r²SCAN run on Al-deficient site (V_Al) with 2 H added, close to the a-Al₂O₃/a-InGaZnO₄ interface, at a depth of 1.8 Å in amorphous Al₂O₃ from interface 1 (remark: one site in one model; not checked against measurements) finished: binding energy of 2 H atoms relative to separate interstitials 5.2 Å into amorphous Al₂O₃ (positive if bound), Fermi level at the amorphous InGaZnO₄ valence-band edge = 1.83 eV